{"formula": "3C-SiC", "sg": "F-43m", "xc": "PET-MAD-S 1.6 (machine-learned potential)", "total-energy difference E − E_Cm [meV per atom]": -978.1}